Relaxed structures from a DFT study of La on Al's site next to interstitial H in Al2O3 (R-3c)

They can include metastable forms and reference structures, such as a clean host or a free molecule. Learned potentials proposed many of the starting structures, and made any amorphous part.

A periodic cell (Al75HLaO114, charge +1), relaxed in HSE06:
191
Lattice="4.7529 10.9763 -4.3267 7.1293 -9.6043 -4.3267 -11.8822 -1.372 -4.3267" pbc="T T T"
O -0.72 -1.501 -11.886
O 1.667 0.09 -11.879
O -0.912 1.322 -11.82
Al 0.021 -0.037 -11.026
Al 0.005 -2.748 -10.569
Al 2.372 1.358 -10.57
Al -2.35 1.345 -10.549
O 3.087 -2.841 -9.757
O -4.011 1.281 -9.756
O -1.654 2.858 -9.757
O -3.828 4.115 -9.756
O 0.896 4.119 -9.762
O -1.652 5.371 -9.755
O -1.648 -5.377 -9.732
O -3.768 -4.071 -9.722
O 0.91 -4.11 -9.734
O -1.626 -2.843 -9.721
O 0.73 -1.265 -9.725
O 5.479 -1.265 -9.74
O -4.017 -1.241 -9.732
O -1.451 -0.014 -9.706
O 3.303 0.003 -9.738
O 5.48 1.25 -9.738
O 0.729 1.251 -9.723
O 3.065 2.845 -9.73
Al -0.003 -5.49 -8.896
Al -4.637 -5.43 -8.857
Al -2.374 -1.371 -8.879
Al 2.378 -1.36 -8.899
Al 7.125 -1.346 -8.899
Al -4.76 2.745 -8.903
Al -0.001 2.742 -8.918
Al 4.701 2.709 -8.899
Al -2.373 6.861 -8.898
Al -2.343 -4.083 -8.404
Al 2.346 -4.082 -8.42
Al -4.745 0.005 -8.411
Al -0.002 -0.001 -8.397
Al 4.758 0.009 -8.424
Al 9.52 -0.048 -8.405
Al -2.381 4.117 -8.412
Al 2.37 4.121 -8.414
Al -4.748 8.214 -8.408
Al -4.708 -8.325 -8.345
O -5.52 -6.766 -7.67
O 4.036 -4.145 -7.655
O 8.786 4.05 -7.687
O -0.909 -9.61 -7.573
O -3.087 -8.361 -7.559
O -0.747 -6.749 -7.586
O -3.285 -5.482 -7.567
O 1.418 -5.481 -7.6
O -0.732 -4.22 -7.559
O -3.095 -2.618 -7.561
O 1.64 -2.62 -7.561
O 6.422 -2.61 -7.603
O -5.665 -1.358 -7.564
O -0.921 -1.362 -7.551
O 8.588 -1.375 -7.565
O 3.821 -1.342 -7.587
O -3.103 -0.104 -7.571
O 1.644 -0.106 -7.568
O 6.41 -0.097 -7.585
O -5.476 1.488 -7.58
O -0.739 1.493 -7.573
O 4.019 1.481 -7.576
O 8.78 1.466 -7.562
O -3.292 2.749 -7.575
O 1.449 2.744 -7.586
O 6.193 2.737 -7.571
O -5.479 4.003 -7.585
O -0.729 4.003 -7.592
O 4.007 4.001 -7.562
O -7.855 5.593 -7.56
O -3.103 5.594 -7.577
O 1.639 5.597 -7.576
O -5.673 6.852 -7.575
O -0.925 6.852 -7.576
O -3.1 8.109 -7.577
O -5.448 -4.203 -7.522
Al 2.292 -6.878 -6.783
Al 4.769 -2.666 -6.782
Al -0.008 5.483 -6.754
Al -7.136 -6.86 -6.717
Al -2.374 -6.867 -6.724
Al -4.735 -2.718 -6.71
Al -0.013 -2.734 -6.717
Al 9.519 -2.738 -6.719
Al -7.125 1.369 -6.734
Al -2.385 1.373 -6.732
Al 2.375 1.372 -6.734
Al 7.122 1.378 -6.725
Al -4.76 5.489 -6.739
Al 4.721 5.486 -6.71
Al -2.372 9.594 -6.734
Al 2.374 -9.602 -6.256
Al -7.109 -1.378 -6.253
Al 2.372 -1.368 -6.251
Al -9.486 2.749 -6.251
Al -4.765 2.739 -6.265
Al 0.011 2.738 -6.305
Al 4.748 2.755 -6.254
Al 2.374 6.857 -6.253
Al -4.751 -5.453 -6.232
Al -0.022 -5.491 -6.241
Al -2.376 -1.355 -6.24
Al 7.138 -1.351 -6.24
Al 7.094 6.844 -6.231
Al -2.381 6.855 -6.249
La 4.743 -5.51 -5.696
O 3.118 -8.089 -5.43
O 5.916 -7.268 -5.356
O 0.803 -6.946 -5.44
O -1.67 -5.602 -5.406
O 2.642 -5.584 -5.392
O 7.843 -5.625 -5.416
O -8.765 -4.035 -5.432
O -4.018 -3.995 -5.39
O 0.652 -3.971 -5.392
O 5.727 -3.635 -5.41
O 3.32 -2.765 -5.429
O -6.198 -2.742 -5.4
O -1.48 -2.722 -5.391
O -8.742 -1.521 -5.403
O -4.022 -1.475 -5.403
O 0.727 -1.478 -5.4
O 5.469 -1.349 -5.439
O -6.401 0.112 -5.417
O -1.647 0.133 -5.404
O 3.098 0.118 -5.41
O -8.576 1.368 -5.407
O -3.829 1.368 -5.433
O 0.917 1.383 -5.414
O 5.685 1.409 -5.407
O -6.404 2.631 -5.417
O 3.105 2.627 -5.414
O -1.624 2.678 -5.377
O -4.07 4.241 -5.437
O 0.743 4.224 -5.43
O 5.47 4.228 -5.402
O -1.45 5.473 -5.401
O 3.288 5.484 -5.404
O 5.465 6.746 -5.39
O 0.727 6.761 -5.422
O 3.101 8.314 -5.395
O 0.921 9.611 -5.406
Al -2.381 -4.112 -4.561
Al -9.431 -0.043 -4.555
Al -4.757 0.001 -4.576
Al 0.006 0.007 -4.567
Al 4.754 0.058 -4.572
Al 2.391 4.105 -4.572
Al -2.503 4.157 -4.563
Al 4.752 8.219 -4.553
Al 4.747 -8.367 -4.524
Al 2.268 -4.046 -4.532
Al 2.265 -6.861 -4.088
Al -4.754 -2.742 -4.077
Al -0.043 -2.73 -4.08
Al 4.81 -2.656 -4.095
Al -7.138 1.376 -4.098
Al -2.388 1.367 -4.085
Al 2.387 1.353 -4.099
H -0.591 3.402 -4.136
Al 4.751 5.487 -4.078
Al 0.057 5.56 -4.142
O 3.873 -4.148 -3.364
O -0.738 3.988 -3.364
O 1.467 -0.021 -3.254
O -5.498 1.24 -3.264
O -0.699 1.244 -3.252
O -3.18 2.837 -3.33
O 1.609 -5.365 -3.187
O -0.938 -4.116 -3.236
O -3.111 -2.856 -3.233
O 1.637 -2.851 -3.238
O -5.478 -1.263 -3.244
O -0.735 -1.263 -3.233
O 4.034 -1.249 -3.247
O -3.297 0 -3.24
O 4.03 1.262 -3.25
O 1.686 2.833 -3.245
O 3.833 4.115 -3.243
O 1.654 5.379 -3.245
Al -2.386 -1.382 -2.394
Al 2.397 -1.376 -2.398
Al 0.157 2.582 -2.303
Al 0.015 -0.06 -1.911
O 0.939 -1.404 -1.076
O -1.636 -0.194 -1.062
O 0.874 1.378 -1.082

A periodic cell (Al75HLaO114, charge -1), relaxed in HSE06:
191
Lattice="4.7529 10.9763 -4.3267 7.1293 -9.6043 -4.3267 -11.8822 -1.372 -4.3267" pbc="T T T"
O -0.728 -1.47 -11.895
O 1.65 0.119 -11.913
O -0.902 1.378 -11.922
Al 0.006 0.007 -11.059
Al 0.021 -2.737 -10.573
Al -2.372 1.367 -10.578
Al 2.387 1.379 -10.573
O -3.957 -1.27 -9.76
O 0.73 1.258 -9.758
O 0.922 4.106 -9.752
O -1.655 -5.345 -9.714
O -3.827 -4.093 -9.717
O 0.921 -4.126 -9.734
O 3.095 -2.855 -9.74
O -1.623 -2.849 -9.738
O 0.74 -1.256 -9.74
O 5.468 -1.249 -9.736
O -1.438 0.001 -9.747
O 3.294 0.006 -9.741
O -4.001 1.26 -9.735
O 5.466 1.272 -9.717
O -1.646 2.852 -9.748
O 3.109 2.853 -9.739
O -3.822 4.106 -9.728
O -1.649 5.368 -9.726
Al -4.759 -5.46 -8.872
Al 0.005 -5.509 -8.902
Al -2.342 -1.377 -8.896
Al 2.382 -1.369 -8.89
Al 7.116 -1.35 -8.896
Al -4.732 2.736 -8.891
Al -0.003 2.738 -8.908
Al -2.38 6.833 -8.872
Al 4.749 2.757 -8.803
Al -4.748 -8.206 -8.402
Al -2.356 -4.128 -8.41
Al 2.363 -4.114 -8.411
Al -4.706 -0.052 -8.418
Al 0.012 0.006 -8.412
Al 4.741 0.024 -8.388
Al 9.506 0.016 -8.413
Al -2.37 4.115 -8.41
Al 2.373 4.101 -8.408
Al -4.769 8.226 -8.401
O -0.924 -9.603 -7.595
O -3.094 -8.345 -7.596
O -5.488 -6.755 -7.552
O -0.725 -6.779 -7.618
O -3.29 -5.49 -7.565
O 1.456 -5.506 -7.582
O -5.478 -4.262 -7.556
O -0.709 -4.245 -7.575
O 3.993 -4.215 -7.562
O -3.042 -2.66 -7.558
O 1.65 -2.636 -7.578
O 6.386 -2.609 -7.574
O -5.494 -1.513 -7.614
O -0.898 -1.375 -7.577
O 3.837 -1.388 -7.595
O 8.581 -1.331 -7.573
O -3.071 -0.129 -7.573
O 1.659 -0.116 -7.582
O 6.405 -0.109 -7.581
O -5.347 1.482 -7.558
O -0.76 1.485 -7.61
O 8.789 1.498 -7.577
O 1.401 2.732 -7.632
O 6.22 2.749 -7.557
O -3.268 2.762 -7.561
O -5.479 4.001 -7.568
O -0.741 4.014 -7.579
O 4.022 4.04 -7.606
O 8.785 4.005 -7.575
O -7.845 5.635 -7.568
O -3.111 5.6 -7.57
O 1.64 5.597 -7.582
O -5.667 6.858 -7.551
O -0.935 6.855 -7.567
O -3.111 8.131 -7.58
O 4.018 1.497 -7.537
O -7.389 -0.296 -7.398
Al -7.051 1.448 -6.93
Al 4.744 5.475 -6.753
Al -7.129 -6.871 -6.723
Al -2.36 -6.865 -6.734
Al 2.37 -6.867 -6.718
Al -4.677 -2.808 -6.728
Al 0.012 -2.758 -6.733
Al 4.749 -2.738 -6.729
Al 9.514 -2.673 -6.733
Al -2.372 1.365 -6.736
Al 2.345 1.392 -6.707
Al 7.128 1.383 -6.739
Al -4.753 5.481 -6.725
Al -0.015 5.496 -6.734
Al -2.374 9.614 -6.715
Al 0.007 -5.506 -6.254
Al -2.367 -1.388 -6.253
Al 2.399 -1.362 -6.251
Al 7.144 -1.361 -6.253
Al -0.012 2.745 -6.271
Al 2.361 6.885 -6.265
Al 2.354 -9.587 -6.23
Al -4.752 -5.514 -6.243
Al 4.712 -5.462 -6.249
Al -4.718 2.739 -6.243
Al -9.555 2.851 -6.246
Al 7.117 6.814 -6.246
Al -2.388 6.874 -6.24
Al -7.02 -1.42 -6.123
Al 4.687 2.723 -5.985
O -8.619 1.329 -5.553
O 2.876 2.828 -5.62
O -8.786 -1.489 -5.45
O 3.219 0.076 -5.471
O 0.817 1.306 -5.508
O -6.4 2.614 -5.453
O 3.11 -8.118 -5.401
O 0.922 -6.867 -5.406
O 5.661 -6.848 -5.406
O -1.647 -5.608 -5.433
O 3.094 -5.603 -5.404
O -8.781 -4.035 -5.396
O -4.013 -4.031 -5.407
O 0.728 -4.024 -5.413
O 5.471 -4.013 -5.395
O -6.176 -2.797 -5.372
O -1.451 -2.763 -5.42
O 3.292 -2.756 -5.405
O -3.998 -1.51 -5.383
O 0.724 -1.517 -5.428
O 5.508 -1.534 -5.413
O -1.671 0.101 -5.415
O 5.769 1.275 -5.43
O -3.81 1.374 -5.394
O -1.65 2.642 -5.403
O -4.027 4.229 -5.403
O 0.658 4.288 -5.433
O 5.512 4.299 -5.426
O -1.491 5.512 -5.4
O 3.298 5.551 -5.427
O 0.702 6.785 -5.434
O 5.478 6.768 -5.402
O 3.088 8.356 -5.401
O 0.914 9.623 -5.406
O 7.829 -5.566 -5.349
O -6.33 0.071 -5.295
Al 4.751 -8.226 -4.561
Al -2.366 -4.135 -4.574
Al 2.364 -4.13 -4.563
Al -9.5 0.002 -4.564
Al -0.04 -0.048 -4.612
Al -2.387 4.128 -4.563
Al 2.305 4.263 -4.615
Al 4.736 8.231 -4.553
Al 4.868 -0.078 -4.538
Al -4.706 -0.011 -4.533
H 4.495 2.656 -4.301
Al 2.368 -6.877 -4.074
Al -4.752 -2.756 -4.071
Al -0.013 -2.751 -4.085
Al 4.747 -2.778 -4.081
Al -7.088 1.341 -4.144
Al -2.367 1.384 -4.089
Al -0.036 5.53 -4.086
Al 4.754 5.526 -4.099
La 2.449 1.434 -3.64
O -0.928 -4.117 -3.257
O -0.841 -1.305 -3.269
O -0.702 1.267 -3.255
O 1.616 5.561 -3.278
O 1.652 -5.393 -3.245
O 3.83 -4.139 -3.237
O -3.119 -2.871 -3.241
O 1.638 -2.925 -3.237
O -5.464 -1.277 -3.207
O 4.03 -1.315 -3.233
O 1.271 -0.346 -3.223
O -3.296 0.016 -3.235
O -5.47 1.266 -3.224
O -3.109 2.857 -3.237
O 1.406 3.27 -3.224
O -0.994 4.17 -3.232
O 3.741 4.273 -3.201
Al 2.385 -1.491 -2.375
Al -2.424 -1.379 -2.402
Al -0.104 2.813 -2.373
Al -0.037 -0.068 -1.93
O 0.765 1.479 -1.174
O -1.656 -0.104 -1.08
O 0.911 -1.401 -1.032

A periodic cell (Al75HLaO114, charge +1), relaxed in DD-r2SCAN (32.2% exact exchange):
191
Lattice="4.7188 10.8976 -4.2966 7.0782 -9.5354 -4.2966 -11.797 -1.3622 -4.2966" pbc="T T T"
O -0.716 -1.489 -11.806
O 1.654 0.089 -11.8
O -0.905 1.313 -11.741
Al 0.019 -0.037 -10.952
Al 0.004 -2.728 -10.499
Al -2.335 1.336 -10.48
Al 2.354 1.348 -10.5
O -1.637 -5.338 -9.667
O 0.902 -4.08 -9.67
O -3.742 -4.04 -9.657
O -1.614 -2.821 -9.656
O 3.065 -2.82 -9.692
O 0.725 -1.256 -9.66
O 5.439 -1.256 -9.675
O -3.989 -1.232 -9.667
O 3.277 0.003 -9.673
O 0.723 1.243 -9.659
O 5.44 1.242 -9.672
O -3.983 1.274 -9.692
O -1.643 2.838 -9.692
O 3.042 2.824 -9.665
O -3.803 4.086 -9.691
O 0.887 4.09 -9.698
O -1.641 5.334 -9.69
O -1.442 -0.014 -9.642
Al -0.002 2.723 -8.858
Al -4.603 -5.387 -8.798
Al -0.004 -5.45 -8.837
Al -2.358 -1.36 -8.82
Al 2.36 -1.35 -8.839
Al 7.073 -1.335 -8.84
Al -4.727 2.727 -8.842
Al 4.665 2.689 -8.839
Al -2.357 6.812 -8.838
Al 2.33 -4.054 -8.365
Al -4.712 0.006 -8.356
Al 4.723 0.01 -8.369
Al 9.45 -0.047 -8.35
Al -2.365 4.088 -8.356
Al 2.351 4.092 -8.359
Al -4.715 8.155 -8.353
Al -4.674 -8.267 -8.291
Al -2.327 -4.053 -8.349
Al -0.003 -0.001 -8.342
O -5.482 -6.717 -7.62
O 1.407 -5.442 -7.551
O 4.008 -4.113 -7.607
O 6.375 -2.588 -7.554
O 8.722 4.022 -7.636
O -0.903 -9.541 -7.523
O -3.066 -8.3 -7.51
O -0.743 -6.7 -7.536
O -3.262 -5.442 -7.518
O -5.411 -4.171 -7.472
O -0.729 -4.188 -7.51
O -3.074 -2.599 -7.512
O 1.627 -2.602 -7.511
O -0.915 -1.352 -7.502
O 8.527 -1.364 -7.515
O -5.625 -1.347 -7.514
O 3.793 -1.331 -7.537
O -3.082 -0.102 -7.522
O 1.631 -0.104 -7.518
O 6.363 -0.094 -7.535
O -5.439 1.478 -7.53
O -0.735 1.482 -7.525
O 3.988 1.47 -7.526
O 8.716 1.456 -7.513
O -3.27 2.73 -7.527
O 1.438 2.724 -7.536
O 6.148 2.718 -7.522
O -5.442 3.976 -7.535
O -0.725 3.976 -7.542
O 3.976 3.973 -7.512
O -7.801 5.552 -7.51
O -3.082 5.554 -7.527
O 1.626 5.556 -7.525
O -5.632 6.803 -7.525
O -0.918 6.803 -7.526
O -3.079 8.052 -7.527
Al -7.086 -6.81 -6.67
Al -2.358 -6.817 -6.679
Al 2.274 -6.828 -6.738
Al -4.702 -2.698 -6.665
Al -0.014 -2.714 -6.673
Al 9.449 -2.717 -6.674
Al 4.734 -2.644 -6.737
Al -7.075 1.36 -6.689
Al -2.369 1.365 -6.687
Al 2.357 1.363 -6.69
Al 7.07 1.37 -6.68
Al -4.727 5.45 -6.694
Al -0.01 5.444 -6.709
Al 4.685 5.447 -6.665
Al -2.356 9.526 -6.689
Al 0.008 2.718 -6.266
Al 2.356 -9.532 -6.217
Al -0.023 -5.451 -6.202
Al -4.718 -5.414 -6.192
Al -7.06 -1.367 -6.213
Al 2.354 -1.358 -6.212
Al -2.36 -1.345 -6.201
Al 7.086 -1.34 -6.2
Al -9.42 2.73 -6.211
Al -4.731 2.72 -6.224
Al 4.712 2.736 -6.214
Al -2.365 6.806 -6.209
Al 2.356 6.808 -6.213
Al 7.042 6.796 -6.192
La 4.709 -5.469 -5.65
O 3.096 -8.03 -5.395
O 0.793 -6.897 -5.405
O -1.659 -5.561 -5.371
O 7.783 -5.583 -5.382
O 2.616 -5.543 -5.358
O -8.702 -4.006 -5.397
O -3.99 -3.966 -5.356
O 0.645 -3.942 -5.357
O 5.69 -3.602 -5.376
O -6.156 -2.722 -5.366
O -1.472 -2.702 -5.357
O 3.295 -2.746 -5.395
O -8.68 -1.509 -5.368
O -3.994 -1.463 -5.368
O 0.721 -1.466 -5.365
O 5.429 -1.335 -5.405
O -6.356 0.111 -5.382
O -1.636 0.131 -5.369
O 3.074 0.117 -5.375
O -8.517 1.359 -5.373
O -3.804 1.357 -5.398
O 0.908 1.374 -5.38
O 5.642 1.4 -5.371
O -6.359 2.613 -5.382
O 3.081 2.609 -5.379
O -4.039 4.21 -5.402
O 0.736 4.192 -5.394
O 5.429 4.198 -5.367
O -1.44 5.434 -5.367
O 3.261 5.445 -5.37
O 0.721 6.714 -5.387
O 5.425 6.699 -5.356
O 3.078 8.254 -5.36
O 0.912 9.543 -5.372
O 5.874 -7.222 -5.322
O -1.615 2.657 -5.348
Al 4.712 -8.309 -4.495
Al -2.366 -4.082 -4.531
Al 2.248 -4.016 -4.504
Al -9.363 -0.042 -4.525
Al -4.724 0.001 -4.546
Al 0.005 0.006 -4.538
Al 4.718 0.06 -4.542
Al -2.481 4.124 -4.533
Al 2.372 4.076 -4.542
Al 4.717 8.16 -4.524
Al 2.245 -6.811 -4.064
Al -4.721 -2.722 -4.052
Al -0.044 -2.71 -4.055
Al 4.775 -2.634 -4.07
Al 2.368 1.344 -4.074
Al -7.088 1.367 -4.073
Al -2.371 1.357 -4.061
H -0.561 3.387 -4.107
Al 4.715 5.448 -4.053
Al 0.054 5.524 -4.116
O 3.844 -4.118 -3.344
O -3.159 2.815 -3.31
O -0.735 3.961 -3.344
O 1.595 -5.327 -3.168
O -0.932 -4.086 -3.217
O -3.09 -2.835 -3.214
O 1.624 -2.83 -3.219
O -5.44 -1.254 -3.224
O -0.731 -1.255 -3.214
O 4.003 -1.239 -3.227
O -3.273 0 -3.22
O 1.456 -0.021 -3.235
O -5.46 1.232 -3.244
O -0.695 1.236 -3.234
O 3.999 1.255 -3.23
O 1.67 2.814 -3.225
O 3.804 4.086 -3.224
O 1.639 5.342 -3.224
Al -2.37 -1.372 -2.38
Al 2.378 -1.366 -2.384
Al 0.153 2.563 -2.288
Al 0.014 -0.06 -1.901
O 0.931 -1.394 -1.072
O -1.624 -0.193 -1.058
O 0.869 1.367 -1.078

A periodic cell (Al75HLaO114, charge -1), relaxed in DD-r2SCAN (32.2% exact exchange):
191
Lattice="4.7188 10.8976 -4.2966 7.0782 -9.5354 -4.2966 -11.797 -1.3622 -4.2966" pbc="T T T"
O -0.724 -1.457 -11.813
O 1.637 0.119 -11.833
O -0.895 1.37 -11.841
Al 0.005 0.008 -10.982
Al 0.02 -2.716 -10.501
Al -2.356 1.359 -10.507
Al 2.369 1.371 -10.501
O 0.913 -4.095 -9.668
O -1.612 -2.826 -9.671
O 3.071 -2.832 -9.674
O -3.929 -1.26 -9.693
O 0.734 -1.246 -9.674
O 5.427 -1.239 -9.67
O -1.429 0.003 -9.681
O 3.269 0.007 -9.674
O -3.972 1.254 -9.669
O 0.724 1.252 -9.691
O 5.426 1.265 -9.651
O -1.635 2.833 -9.681
O 3.086 2.833 -9.672
O -3.796 4.079 -9.662
O 0.914 4.077 -9.685
O -1.638 5.331 -9.66
O -1.644 -5.305 -9.648
O -3.801 -4.062 -9.65
Al 0.004 -5.467 -8.841
Al -4.727 -5.419 -8.811
Al -2.326 -1.365 -8.834
Al 2.364 -1.358 -8.828
Al 7.063 -1.339 -8.834
Al -4.699 2.718 -8.83
Al -0.004 2.72 -8.845
Al -2.364 6.786 -8.812
Al 4.714 2.739 -8.742
Al -2.34 -4.097 -8.353
Al 2.345 -4.083 -8.355
Al -4.672 -0.05 -8.362
Al 0.011 0.008 -8.356
Al 9.436 0.018 -8.356
Al -2.353 4.088 -8.354
Al 2.354 4.072 -8.351
Al -4.715 -8.145 -8.346
Al 4.705 0.026 -8.331
Al -4.736 8.168 -8.345
O -0.722 -6.73 -7.567
O -5.453 -1.502 -7.562
O -0.755 1.475 -7.559
O 1.391 2.713 -7.578
O 3.992 4.013 -7.553
O -0.918 -9.533 -7.544
O -3.074 -8.283 -7.545
O -5.45 -6.706 -7.501
O 1.445 -5.465 -7.531
O -3.267 -5.449 -7.514
O -5.44 -4.229 -7.504
O -0.705 -4.213 -7.524
O 3.962 -4.182 -7.51
O -3.021 -2.64 -7.506
O 1.637 -2.617 -7.527
O 6.338 -2.589 -7.523
O -0.891 -1.364 -7.526
O 3.808 -1.376 -7.543
O 8.518 -1.319 -7.522
O -3.05 -0.126 -7.522
O 1.646 -0.113 -7.53
O 6.357 -0.106 -7.529
O -5.307 1.473 -7.506
O 3.988 1.487 -7.485
O 8.724 1.489 -7.526
O -3.244 2.745 -7.509
O 6.176 2.731 -7.506
O -5.441 3.975 -7.517
O -0.737 3.988 -7.528
O 8.721 3.978 -7.524
O -7.79 5.596 -7.517
O -3.09 5.561 -7.519
O 1.627 5.557 -7.53
O -5.626 6.811 -7.5
O -0.929 6.808 -7.515
O -3.09 8.076 -7.53
O -7.33 -0.288 -7.351
Al -6.998 1.442 -6.887
Al -7.079 -6.82 -6.677
Al -2.344 -6.815 -6.687
Al 2.352 -6.816 -6.672
Al -4.644 -2.787 -6.681
Al 0.01 -2.737 -6.687
Al 4.714 -2.717 -6.683
Al 9.445 -2.65 -6.686
Al -2.355 1.357 -6.69
Al 2.328 1.384 -6.657
Al 7.076 1.375 -6.693
Al -4.72 5.444 -6.679
Al 4.709 5.438 -6.706
Al -0.016 5.458 -6.688
Al -2.358 9.547 -6.669
Al 2.335 -9.517 -6.189
Al -4.719 -5.473 -6.202
Al 0.005 -5.465 -6.213
Al 4.677 -5.421 -6.207
Al -2.352 -1.377 -6.212
Al 2.379 -1.351 -6.21
Al 7.092 -1.349 -6.212
Al -4.684 2.721 -6.202
Al -0.012 2.728 -6.229
Al -9.488 2.835 -6.205
Al -2.373 6.827 -6.199
Al 2.343 6.837 -6.223
Al 7.065 6.766 -6.205
Al -6.967 -1.408 -6.087
Al 4.654 2.706 -5.945
O 2.856 2.809 -5.578
O -8.559 1.321 -5.516
O 0.808 1.297 -5.47
O 3.086 -8.058 -5.365
O 0.913 -6.817 -5.37
O 5.619 -6.797 -5.37
O -1.636 -5.566 -5.396
O 3.07 -5.561 -5.368
O -8.719 -4.005 -5.36
O -3.985 -4.002 -5.37
O 0.722 -3.996 -5.377
O 5.43 -3.983 -5.359
O -1.443 -2.743 -5.384
O 3.266 -2.734 -5.368
O -8.725 -1.473 -5.419
O 0.716 -1.506 -5.393
O 5.467 -1.521 -5.377
O -1.661 0.101 -5.379
O 3.196 0.076 -5.434
O 5.727 1.267 -5.394
O -3.784 1.366 -5.357
O -6.355 2.598 -5.418
O -1.639 2.625 -5.366
O -3.999 4.2 -5.367
O 0.652 4.26 -5.397
O 5.474 4.271 -5.391
O -1.483 5.475 -5.364
O 3.272 5.512 -5.39
O 0.696 6.739 -5.397
O 5.438 6.722 -5.365
O 3.064 8.296 -5.364
O 0.905 9.556 -5.369
O 7.772 -5.523 -5.313
O -6.134 -2.776 -5.337
O -3.97 -1.498 -5.346
O -6.285 0.071 -5.259
Al -0.043 -0.048 -4.582
Al 2.287 4.234 -4.584
Al 4.715 -8.166 -4.53
Al -2.35 -4.105 -4.543
Al 2.345 -4.099 -4.532
Al 4.833 -0.075 -4.509
Al -9.432 0.004 -4.531
Al -4.673 -0.009 -4.503
Al -2.371 4.1 -4.532
Al 4.7 8.173 -4.521
H 4.474 2.646 -4.275
Al 4.712 -2.755 -4.055
Al -0.014 -2.731 -4.059
Al -7.039 1.333 -4.119
Al -2.351 1.375 -4.063
Al -0.037 5.492 -4.06
Al 4.718 5.489 -4.073
Al 2.35 -6.826 -4.048
Al -4.719 -2.735 -4.045
La 2.425 1.42 -3.596
O 1.603 5.526 -3.256
O 1.639 -5.353 -3.224
O -0.922 -4.087 -3.236
O 3.803 -4.107 -3.216
O 1.624 -2.905 -3.215
O -3.1 -2.849 -3.22
O -5.426 -1.266 -3.186
O -0.841 -1.297 -3.248
O 3.999 -1.302 -3.213
O 1.255 -0.353 -3.204
O -3.273 0.017 -3.213
O -5.433 1.259 -3.203
O -0.697 1.26 -3.235
O -3.088 2.837 -3.216
O 1.391 3.254 -3.205
O -0.989 4.144 -3.211
O 3.713 4.244 -3.179
Al 2.366 -1.482 -2.359
Al -2.41 -1.369 -2.385
Al -0.106 2.797 -2.358
Al -0.041 -0.069 -1.919
O 0.76 1.469 -1.171
O -1.646 -0.101 -1.074
O 0.902 -1.39 -1.025
